Relaxed structures from a DFT study of P on S's site at the Zn core of the 30° Shockley partial in ZnS (F-43m)

They can include metastable forms and reference structures, such as a clean host or a free molecule. Learned potentials proposed many of the starting structures, and made any amorphous part.

The defect in the dipole's cell (PS287Zn288, net moment 1 μB), relaxed in r2SCAN:
576
Lattice="20.4859 -18.6917 0.9476 19.2474 18.6917 -1.1336 0 0 15.2456" pbc="T T T"
Zn 12.665 9.684 -0.463
Zn 25.898 9.754 -0.53
S 12.689 12.038 -0.463
S 25.891 12.069 -0.488
S 21.549 5.833 -0.363
Zn 17.107 6.579 -0.364
Zn 23.732 6.633 -0.428
S 17.096 8.921 -0.4
S 23.708 8.958 -0.444
Zn 19.298 9.707 -0.396
S 19.313 12.044 -0.378
Zn 14.905 12.8 -0.39
Zn 21.515 12.841 -0.406
Zn 21.619 3.502 -0.279
S 21.556 15.174 -0.341
Zn 17.176 15.934 -0.304
S 17.453 -0.401 -0.057
Zn 19.624 0.387 -0.083
Zn 26.17 0.442 -0.147
S 24.013 -0.386 -0.048
Zn 13.034 0.355 -0.047
S 22.012 -3.496 0.099
Zn 17.572 -2.729 0.106
Zn 24.216 -2.72 0.101
S 15.396 -3.521 0.193
S 28.753 -3.474 0.236
Zn 15.449 -5.842 0.262
Zn 28.737 -5.827 0.315
S 11.002 -0.559 0.292
S 13.271 -6.661 0.386
Zn 11.037 -2.809 0.426
Zn 30.97 -2.782 0.537
Zn 8.849 -5.862 0.554
S 8.835 -3.555 0.634
S 35.442 -3.546 0.624
Zn 4.514 -2.712 0.742
S 31.171 -0.404 0.79
S 37.779 -0.415 0.756
Zn 9.023 0.383 0.847
Zn 35.605 0.377 0.799
S 4.599 -0.376 0.853
Zn 2.428 0.41 0.911
S 35.751 2.707 0.98
Zn 4.825 3.524 1.08
Zn 31.449 3.58 1.095
Zn 29.185 0.592 1.175
S 9.303 2.705 1.17
S 31.441 5.882 1.176
Zn 7.111 6.614 1.232
S 29.241 2.848 1.312
Zn 27.017 6.681 1.347
Zn 11.566 3.384 1.43
S 11.556 5.761 1.401
S 27.008 8.99 1.367
Zn 24.807 12.862 1.429
S 18.236 5.821 1.549
S 24.841 5.875 1.486
Zn 13.763 6.549 1.489
Zn 20.43 6.605 1.539
S 13.773 8.904 1.45
S 20.408 8.939 1.509
Zn 15.981 9.683 1.503
Zn 22.603 9.735 1.467
S 16.007 12.028 1.515
S 22.608 12.064 1.493
Zn 18.215 12.815 1.531
S 16.113 2.704 1.601
S 22.725 2.726 1.646
Zn 18.304 3.486 1.633
Zn 24.878 3.556 1.56
S 18.265 15.154 1.594
Zn 20.474 15.959 1.574
S 20.726 -0.397 1.844
Zn 16.334 0.375 1.835
Zn 22.895 0.398 1.825
S 14.181 -0.418 1.891
S 27.308 -0.394 1.888
S 23.085 -15.946 2.018
S 18.691 -3.508 2.019
S 25.356 -3.486 2.041
Zn 20.879 -2.727 1.989
Zn 18.706 -15.177 2.055
S 18.765 -12.846 2.128
S 25.372 -12.827 2.107
Zn 20.97 -12.052 2.097
S 20.988 -9.718 2.122
Zn 23.193 -8.937 2.122
S 23.186 -6.599 2.092
Zn 18.75 -5.836 2.098
Zn 25.392 -5.83 2.124
Zn 14.275 -2.739 2.098
Zn 27.57 -2.738 2.085
Zn 14.403 -12.056 2.211
S 27.619 -9.727 2.185
Zn 16.586 -8.946 2.173
S 16.559 -6.623 2.164
S 29.852 -6.62 2.238
S 14.393 -9.743 2.259
Zn 29.837 -8.979 2.28
Zn 12.163 -5.897 2.302
S 12.133 -3.602 2.311
Zn 9.967 -8.947 2.392
S 9.953 -6.639 2.446
Zn 32.071 -5.88 2.387
S 32.112 -3.521 2.447
Zn 34.346 -2.772 2.531
S 5.585 -3.505 2.634
Zn 7.796 -2.71 2.561
S 7.856 -0.384 2.706
S 34.475 -0.424 2.69
Zn 32.328 0.416 2.714
Zn 38.883 0.391 2.668
S 1.328 -0.393 2.809
Zn 5.707 0.414 2.766
Zn 34.686 3.513 2.892
S 5.926 2.749 2.986
S 32.475 2.728 2.99
Zn 8.178 3.48 3.064
S 8.213 5.831 3.143
Zn 30.342 6.661 3.096
Zn 28.115 3.613 3.234
S 28.138 5.91 3.239
Zn 10.445 6.556 3.291
S 10.456 8.918 3.251
Zn 12.667 9.683 3.349
Zn 25.897 9.754 3.282
S 25.891 12.069 3.324
S 12.754 2.668 3.382
S 14.904 5.801 3.407
Zn 17.106 6.579 3.447
Zn 23.725 6.641 3.392
S 17.096 8.921 3.412
S 23.705 8.963 3.371
Zn 19.298 9.707 3.416
S 12.692 12.037 3.351
S 19.313 12.044 3.433
Zn 14.908 12.8 3.421
Zn 21.515 12.841 3.406
S 25.996 2.749 3.472
Zn 14.955 3.457 3.482
Zn 21.609 3.508 3.539
S 21.545 5.837 3.451
S 21.556 15.174 3.47
Zn 17.178 15.935 3.506
S 19.432 2.716 3.556
Zn 19.614 0.388 3.733
Zn 26.152 0.441 3.729
S 17.447 -0.403 3.756
S 24.017 -0.397 3.753
Zn 13.034 0.355 3.764
Zn 21.995 -15.166 3.928
S 22.008 -3.499 3.91
Zn 17.57 -2.731 3.918
Zn 24.206 -2.733 3.925
S 19.784 -15.966 3.954
S 22.063 -12.83 3.999
Zn 17.678 -12.058 4.04
Zn 24.276 -12.049 4.012
S 24.302 -9.707 4.031
Zn 19.883 -8.942 4.029
S 19.865 -6.611 4.006
S 26.524 -6.587 4.044
Zn 22.063 -5.834 3.992
S 15.394 -3.523 4.005
S 28.75 -3.449 4.042
S 15.477 -12.857 4.107
S 17.684 -9.731 4.073
Zn 26.516 -8.939 4.081
Zn 15.447 -5.845 4.073
Zn 28.738 -5.823 4.121
S 11.002 -0.56 4.108
Zn 13.287 -8.973 4.174
S 13.269 -6.665 4.197
Zn 11.037 -2.81 4.239
S 11.077 -9.722 4.283
Zn 8.849 -5.862 4.366
S 8.835 -3.555 4.446
S 35.444 -3.545 4.434
Zn 30.985 -2.78 4.351
Zn 4.514 -2.712 4.553
S 31.181 -0.405 4.615
S 37.775 -0.414 4.563
Zn 35.599 0.378 4.604
S 4.6 -0.376 4.664
Zn 2.429 0.411 4.721
Zn 9.023 0.383 4.659
S 35.746 2.708 4.787
Zn 4.826 3.525 4.891
Zn 31.459 3.589 4.913
S 9.303 2.705 4.981
S 31.443 5.888 4.989
Zn 7.112 6.617 5.043
Zn 29.245 0.615 5.108
S 29.247 2.864 5.141
Zn 11.566 3.383 5.242
S 11.556 5.76 5.213
Zn 27.019 6.672 5.157
S 27.009 8.982 5.175
Zn 24.807 12.863 5.24
S 24.845 5.859 5.291
Zn 13.764 6.548 5.301
S 13.774 8.903 5.262
S 20.406 8.94 5.322
Zn 15.981 9.683 5.314
Zn 22.6 9.737 5.282
S 16.007 12.028 5.327
S 22.607 12.065 5.305
Zn 18.215 12.815 5.343
S 16.112 2.704 5.413
Zn 18.301 3.487 5.448
Zn 24.885 3.54 5.373
S 18.233 5.822 5.361
Zn 20.426 6.607 5.354
S 18.266 15.155 5.405
Zn 20.475 15.959 5.385
S 22.728 2.721 5.453
Zn 16.332 0.375 5.649
Zn 22.897 0.396 5.64
S 14.18 -0.419 5.704
S 20.729 -0.398 5.652
S 27.322 -0.384 5.663
S 23.086 -15.945 5.828
S 18.69 -3.508 5.83
Zn 20.878 -2.728 5.805
Zn 18.703 -15.177 5.864
S 18.763 -12.846 5.938
S 25.373 -12.825 5.918
Zn 20.969 -12.052 5.908
S 20.988 -9.717 5.933
Zn 23.194 -8.937 5.934
S 23.187 -6.597 5.905
Zn 18.75 -5.836 5.91
Zn 25.393 -5.831 5.94
S 25.357 -3.483 5.856
Zn 14.275 -2.74 5.91
Zn 27.57 -2.745 5.909
Zn 14.406 -12.053 6.023
S 27.619 -9.723 5.995
Zn 16.586 -8.945 5.985
S 16.559 -6.622 5.975
S 29.851 -6.61 6.045
S 14.393 -9.741 6.071
Zn 29.837 -8.974 6.09
Zn 12.163 -5.9 6.112
S 12.133 -3.604 6.122
Zn 9.966 -8.951 6.203
Zn 32.074 -5.881 6.2
S 9.952 -6.643 6.256
S 32.114 -3.522 6.261
Zn 34.35 -2.773 6.344
S 5.585 -3.505 6.445
Zn 7.795 -2.71 6.372
S 7.856 -0.384 6.517
S 34.487 -0.425 6.502
Zn 32.348 0.421 6.542
Zn 38.885 0.392 6.475
S 1.329 -0.393 6.618
Zn 5.706 0.415 6.577
Zn 34.692 3.516 6.704
S 5.926 2.749 6.797
S 32.482 2.733 6.804
Zn 8.178 3.48 6.876
Zn 30.343 6.665 6.912
S 8.213 5.832 6.954
Zn 28.117 3.622 7.071
S 28.138 5.915 7.054
Zn 10.445 6.556 7.101
S 10.456 8.918 7.059
Zn 25.897 9.752 7.091
S 25.891 12.067 7.133
S 12.753 2.667 7.194
S 14.903 5.801 7.22
Zn 23.729 6.632 7.201
S 17.095 8.921 7.224
S 23.707 8.956 7.179
Zn 12.667 9.683 7.161
Zn 19.296 9.708 7.229
S 12.692 12.037 7.163
S 19.313 12.045 7.246
Zn 14.908 12.8 7.233
Zn 21.514 12.843 7.218
S 26.001 2.744 7.281
Zn 14.954 3.457 7.295
S 21.546 5.834 7.261
Zn 17.105 6.58 7.26
S 21.555 15.176 7.282
Zn 17.18 15.935 7.318
S 19.435 2.715 7.366
Zn 21.614 3.505 7.353
Zn 19.62 0.388 7.547
Zn 26.157 0.435 7.549
S 17.451 -0.402 7.567
S 24.019 -0.398 7.557
Zn 13.033 0.354 7.577
Zn 21.995 -15.165 7.737
S 22.01 -3.498 7.722
Zn 17.571 -2.729 7.73
S 19.784 -15.965 7.762
S 22.063 -12.829 7.809
Zn 24.276 -12.048 7.823
S 24.303 -9.706 7.843
Zn 19.884 -8.941 7.841
S 19.866 -6.61 7.817
Zn 22.064 -5.833 7.806
S 15.395 -3.522 7.816
Zn 24.209 -2.732 7.751
S 15.479 -12.854 7.919
Zn 17.68 -12.056 7.852
S 17.685 -9.729 7.885
Zn 26.517 -8.937 7.894
S 26.526 -6.585 7.857
Zn 15.447 -5.844 7.884
Zn 28.74 -5.819 7.935
S 28.753 -3.443 7.851
S 11.002 -0.561 7.917
Zn 13.288 -8.972 7.987
S 13.27 -6.664 8.009
Zn 11.037 -2.81 8.049
S 11.078 -9.719 8.095
Zn 8.848 -5.863 8.177
S 35.446 -3.546 8.246
Zn 30.99 -2.771 8.167
S 8.835 -3.556 8.257
Zn 4.514 -2.711 8.364
S 31.187 -0.397 8.428
S 37.785 -0.415 8.373
Zn 35.615 0.381 8.414
S 4.599 -0.376 8.475
Zn 2.428 0.411 8.532
Zn 9.023 0.383 8.47
S 35.754 2.711 8.597
Zn 4.825 3.524 8.703
Zn 31.461 3.593 8.73
S 9.302 2.705 8.793
S 31.445 5.892 8.802
Zn 29.245 0.611 8.948
Zn 7.111 6.615 8.853
S 29.254 2.864 8.962
S 11.555 5.761 9.024
Zn 27.017 6.678 8.973
S 27.008 8.987 8.986
Zn 11.565 3.384 9.053
S 24.847 5.855 9.1
Zn 13.763 6.549 9.113
S 13.773 8.904 9.074
S 20.408 8.939 9.133
Zn 15.98 9.683 9.127
Zn 22.602 9.735 9.091
S 16.007 12.029 9.139
S 22.608 12.064 9.116
Zn 24.807 12.862 9.05
S 16.113 2.704 9.224
Zn 24.895 3.532 9.198
S 18.235 5.821 9.172
Zn 20.429 6.605 9.165
Zn 18.214 12.816 9.155
S 18.265 15.155 9.218
Zn 20.474 15.959 9.197
S 22.733 2.719 9.262
Zn 18.304 3.486 9.259
S 14.181 -0.418 9.515
S 20.738 -0.396 9.463
S 27.312 -0.378 9.455
Zn 16.334 0.375 9.46
Zn 22.915 0.392 9.465
S 23.085 -15.945 9.639
S 18.692 -3.506 9.641
Zn 20.881 -2.726 9.62
Zn 18.709 -15.175 9.675
S 18.767 -12.844 9.749
S 25.372 -12.827 9.728
Zn 20.972 -12.05 9.719
S 20.99 -9.716 9.744
Zn 23.195 -8.935 9.747
S 23.189 -6.596 9.717
Zn 18.751 -5.834 9.722
S 25.362 -3.481 9.671
Zn 14.275 -2.739 9.721
Zn 27.576 -2.73 9.733
Zn 14.408 -12.05 9.836
S 27.62 -9.726 9.805
Zn 16.587 -8.943 9.796
S 16.56 -6.62 9.786
Zn 25.396 -5.826 9.756
S 14.394 -9.739 9.882
Zn 29.837 -8.977 9.899
S 29.853 -6.618 9.851
Zn 12.163 -5.897 9.924
S 12.133 -3.602 9.934
Zn 9.967 -8.948 10.015
Zn 32.071 -5.875 10.011
S 9.953 -6.64 10.067
S 32.115 -3.518 10.073
Zn 34.349 -2.771 10.154
Zn 7.796 -2.71 10.183
S 5.585 -3.506 10.256
S 7.856 -0.384 10.329
S 34.506 -0.424 10.306
Zn 38.885 0.391 10.29
S 1.329 -0.393 10.431
Zn 5.706 0.414 10.389
Zn 32.372 0.43 10.354
Zn 34.702 3.521 10.514
S 5.926 2.749 10.608
S 32.496 2.744 10.613
Zn 8.177 3.48 10.687
Zn 30.343 6.668 10.725
S 8.213 5.831 10.765
Zn 28.11 3.625 10.893
S 28.139 5.924 10.863
Zn 10.444 6.557 10.912
S 10.454 8.919 10.871
Zn 25.897 9.754 10.903
S 25.891 12.069 10.945
S 12.754 2.668 11.005
S 14.903 5.802 11.031
Zn 23.732 6.632 11.009
S 17.096 8.921 11.035
S 23.708 8.957 10.989
Zn 12.665 9.684 10.972
Zn 19.297 9.707 11.04
S 12.69 12.038 10.973
Zn 14.905 12.801 11.044
Zn 21.515 12.841 11.029
S 26.006 2.73 11.088
Zn 14.955 3.457 11.105
S 21.549 5.833 11.071
Zn 17.106 6.58 11.071
S 19.313 12.044 11.057
S 21.555 15.174 11.093
Zn 17.177 15.935 11.13
S 19.438 2.715 11.176
Zn 21.619 3.501 11.162
S 17.453 -0.401 11.378
S 24.047 -0.387 11.365
Zn 13.034 0.355 11.388
Zn 19.624 0.387 11.356
Zn 21.995 -15.166 11.55
S 22.014 -3.496 11.533
Zn 17.572 -2.728 11.541
Zn 26.245 0.402 11.483
S 19.784 -15.966 11.575
S 22.063 -12.83 11.621
Zn 24.276 -12.05 11.635
S 19.867 -6.608 11.628
Zn 22.066 -5.829 11.618
S 15.396 -3.521 11.627
Zn 24.217 -2.718 11.571
S 15.486 -12.849 11.729
Zn 17.685 -12.053 11.663
S 17.688 -9.726 11.695
S 24.303 -9.709 11.654
Zn 19.886 -8.939 11.652
Zn 26.516 -8.941 11.704
S 26.526 -6.593 11.668
Zn 15.448 -5.842 11.696
Zn 28.741 -5.821 11.741
S 28.759 -3.468 11.655
S 11.002 -0.559 11.73
Zn 13.289 -8.969 11.798
S 13.271 -6.661 11.82
S 11.079 -9.715 11.907
Zn 11.037 -2.809 11.861
Zn 8.849 -5.862 11.989
Zn 30.975 -2.747 11.973
S 8.835 -3.555 12.068
S 35.443 -3.545 12.059
Zn 4.514 -2.712 12.176
S 31.22 -0.381 12.216
S 37.783 -0.415 12.188
Zn 35.609 0.378 12.231
S 4.599 -0.376 12.287
Zn 2.428 0.41 12.345
Zn 9.023 0.383 12.281
S 35.752 2.708 12.412
Zn 4.825 3.524 12.514
Zn 31.48 3.614 12.539
S 9.302 2.705 12.604
S 31.46 5.912 12.613
Zn 7.111 6.614 12.665
Zn 29.276 0.637 12.817
S 29.286 2.91 12.762
S 11.555 5.761 12.836
Zn 27.017 6.681 12.781
S 27.009 8.991 12.798
Zn 11.565 3.384 12.865
S 24.847 5.86 12.909
Zn 13.763 6.549 12.924
S 13.773 8.904 12.885
S 20.409 8.938 12.943
Zn 15.98 9.683 12.937
Zn 22.603 9.734 12.901
S 22.609 12.063 12.927
Zn 24.808 12.862 12.862
S 16.114 2.704 13.035
Zn 24.9 3.534 12.987
S 18.236 5.821 12.983
Zn 20.431 6.605 12.974
S 16.006 12.028 12.95
Zn 18.214 12.815 12.966
S 18.264 15.154 13.029
Zn 20.474 15.959 13.009
S 22.736 2.718 13.073
Zn 18.305 3.485 13.068
S 14.182 -0.418 13.326
S 20.74 -0.395 13.273
Zn 16.336 0.375 13.27
Zn 22.921 0.385 13.254
Zn 20.883 -2.726 13.427
P 27.386 -0.383 13.354
S 23.084 -15.946 13.452
Zn 18.707 -15.177 13.489
S 25.372 -12.828 13.54
Zn 20.97 -12.054 13.531
S 23.182 -6.606 13.527
Zn 18.754 -5.832 13.533
S 18.693 -3.505 13.452
S 25.36 -3.505 13.477
Zn 14.276 -2.739 13.532
Zn 27.578 -2.662 13.523
S 18.765 -12.846 13.561
Zn 14.419 -12.04 13.647
S 20.986 -9.72 13.556
S 27.619 -9.727 13.618
Zn 16.592 -8.938 13.607
Zn 23.191 -8.942 13.557
S 16.562 -6.617 13.598
Zn 25.388 -5.832 13.562
S 14.4 -9.73 13.694
Zn 29.836 -8.975 13.712
S 29.849 -6.617 13.667
Zn 12.164 -5.897 13.736
S 12.134 -3.601 13.745
Zn 9.968 -8.947 13.827
Zn 32.066 -5.874 13.82
S 9.953 -6.639 13.879
S 32.109 -3.518 13.878
Zn 34.343 -2.772 13.967
Zn 7.796 -2.71 13.995
S 5.585 -3.505 14.068
S 7.856 -0.384 14.14
S 34.497 -0.426 14.128
Zn 38.883 0.39 14.103
S 1.329 -0.393 14.243
Zn 5.705 0.414 14.2
Zn 32.353 0.411 14.151
Zn 34.695 3.514 14.329
S 5.926 2.748 14.42
S 32.491 2.728 14.427
Zn 8.178 3.48 14.499
Zn 30.343 6.67 14.533
S 8.213 5.831 14.577
Zn 28.111 3.633 14.665
S 28.137 5.932 14.677
Zn 10.444 6.557 14.724
S 10.454 8.919 14.684
S 12.754 2.668 14.816
S 14.904 5.802 14.842
S 25.987 2.782 14.919
Zn 14.955 3.457 14.916
S 19.437 2.715 14.988
S 19.784 -15.966 15.388
Zn 21.994 -15.167 15.362
S 22.062 -12.831 15.433
Zn 24.275 -12.052 15.447
S 19.866 -6.61 15.44
Zn 22.065 -5.83 15.425
S 15.483 -12.854 15.542
Zn 17.682 -12.056 15.475
S 17.686 -9.729 15.508
S 24.301 -9.711 15.466
Zn 19.885 -8.941 15.463
Zn 26.515 -8.943 15.516
S 26.523 -6.596 15.479
Zn 13.29 -8.969 15.609
S 11.08 -9.714 15.719
